First-principles data

ordered Ba0.5Sr0.25Ca0.25O (space group P2/m, No. 10), neutral calcium-site vacancy, calculated in a cell of 32 atoms
functional: hybrid DFT (HSE06)
calculated maximum bandgap in the neighbourhood of the Fermi energy: 2.953 eV
calculated electronic gap between occupied and empty levels: 0.000 eV
net spin magnetization integrated over the cell: 2 μB
maximum local spin moment: 0.460 μB

AlY2Mg (space group P4/mmm, No. 123), substitutional zinc impurity at the aluminum site, 1/8 substitution
functional: DFT (r2SCAN)
lattice constant a: 5.198 Å
unit cell dimension c: 3.725 Å
mean dopant–neighbour distance over the 8 closest atoms: 3.171 Å
volume change per atom: -0.058 %

Zn2CdSTe2 (space group P3m1, No. 156)
functional: DFT (PBEsol)
E_f: -0.49 eV atom⁻¹

ordered Sc0.1In0.3Ga0.2Al0.4N (space group C2, No. 5)
functional: PET-MAD-S 1.6 (machine-learned potential)
polycrystalline transverse sound velocity: 4.091 km s⁻¹
θ_D^el: 586.6 K

Sc3Pd7 (space group P-1), Cd substituting for Pd (site 4 of 4), 1 in 21
functional: BLYP
remark: doubtful: it includes the strain energy of another functional's geometry
ΔE_sub: 0.70 eV

CdPb4S5 (space group Immm, No. 71)
functional: DFT (r2SCAN)
harmonic mean of the directional hole effective masses: 0.320 m0

HfTiSi4 (space group Pmma), (100) surface, 9.0 Å film
functional: N12
calculated electronic band gap: 0.00 eV

PtCo2Fe, slab cut parallel to the (100) plane, t ≈ 7 Å, outermost Fe atoms replaced with Ru
functional: hybrid DFT (HSE06)
DOS near E_F (about ±0.2 eV): 0.313 states/eV per atom
spin polarisation near the Fermi level: -34.30 %
maximum local spin moment: 3.416 μB

Ni3CoMo4Ge4 (space group Pm, No. 6)
functional: PET-OMat-S (machine-learned potential)
atomic volume: 13.6 Å^3/atom

LaPt2ZnSi (space group P4/nmm), (100) surface, 6.3 Å film
functional: rev-vdW-DF2
WF: 3.93 eV

Mo3W4 (space group C2/m, No. 12)
functional: DFT (r2SCAN)
DOS near E_F (about ±0.4 eV): 0.493 states/eV per atom

Li2ZrF6 (space group P-31m), (11-20) surface, 7.5 Å film
functional: vdW-DF2
calculated lowest direct bandgap: 4.380 eV

Pt3W (space group Pmmn, No. 59), (100) surface, 6.8 Å thin film
functional: hybrid DFT (HSE06)
DOS near E_F (about ±0.2 eV): 0.541 states/eV per atom

HfZr4Ag (space group P4/mmm), (110) surface, 4.4 Å film
functional: DFT (r2SCAN)
surface formation energy: 1.51 J/m^2

TaMoAs2 (space group P-3m1)
functional: DFT (r2SCAN)
lattice constant a: 3.360 Å
unit cell dimension c: 6.841 Å
calculated density: 10.60 g/cm³
mean nearest-neighbour (NN) spacing: 2.575 Å
minimum distance between any two atoms: 2.564 Å

Sn2Au2CuAg (space group Immm, No. 71), (001) surface, 13.5 Å thin film
functional: rev-vdW-DF2
remark: doubtful
DOS near E_F (about ±0.2 eV): 0.421 states/eV per atom

Zr2Cu2Ga3 (space group P21/m), neutral Ga-on-Zr antisite (9-fold site), 28-atom cell, from the pure elements
functional: DFT (r2SCAN)
formation energy E_f: 3.18 eV

Co2N (space group Pnnm, No. 58), (100) surface, 10.6 Å thin film
functional: DFT (PBEsol)
remark: doubtful: the average over energy may be far from the value at the Fermi level itself, and can even change the other way
DOS near E_F (about ±0.2 eV): 1.011 states/eV per atom

ordered Cd0.75Zn0.25Te (space group I-42m, No. 121)
functional: PET-OMat-S (machine-learned potential)
K_0: 36 GPa

ZnAg2Pd2 (space group I4/mmm, No. 139)
functional: SG4
calculated electronic band gap: 0.00 eV

ScYCSe (space group R3m, No. 160), (11-20) surface, 3.6 Å thin film
functional: DFT (LDA)
remark: doubtful: it includes the strain energy of another functional's geometry
surface formation energy: 1.31 J/m^2

In3MgSr8Ba4 (space group I4mm, No. 107)
functional: DFT (PBEsol)
K_0: 16 GPa

CuPd2CoO (space group P4/mmm, No. 123)
functional: r²SCAN-L
total magnetic moment per atom: 0.35 μ_B/atom

AlFeCu2O4 (space group P-3m1, No. 164)
functional: hybrid DFT (HSE06)
calculated electronic band gap: 1.58 eV

MnW4 (space group I4/m, No. 87), (100) surface, 6.9 Å thin film
functional: hybrid DFT (HSE06)
WF: 4.09 eV

Ru4CrV3 (space group Im-3m, No. 229)
functional: SevenNet-l3i5 (machine-learned potential)
atomic volume: 13.6 Å^3/atom

UAuSn (space group P63/mmc), (11-20) surface, 10.0 Å film
functional: DFT (PBEsol)
WF: 3.94 eV

Sn2In3Ni5 (space group Cmcm, No. 63), (010) surface, 12.7 Å thin film
functional: HISS
calculated electronic band gap: 0.00 eV

ordered BaMg0.75Zn0.25 (space group P4/mmm, No. 123), neutral zinc-site vacancy, calculated in a cell of 32 atoms
functional: hybrid DFT (HSE06)
DOS near E_F (about ±0.4 eV): 0.825 states/eV per atom

ScHf3C2S2 (space group P3m1), (11-20) surface, 5.0 Å film
functional: hybrid DFT (HSE06)
WF: 3.18 eV

In4Al4N2As5P (space group Cm)
functional: AM05
remark: doubtful: it includes the strain energy of another functional's geometry
energy relative to the composition-weighted average of In2Al2NAs3 and In2Al2NP3 in their Amm2 forms: 3.361 meV per atom

HgYb (space group Pm-3m, No. 221), (110) surface, 15.6 Å thin film
functional: HISS
calculated electronic band gap: 0.00 eV